ordered Au2C3Se2.5S0.5 in P1, No. 1 by PET-OMAD-S (machine-learned potential) (remark: doubtful: the cell and its end members may not have kept one structure) -> excess enthalpy over a mechanical mixture of P-1 Au2C3S3 and P-1 Au2C3Se3 -0.009 meV atom⁻¹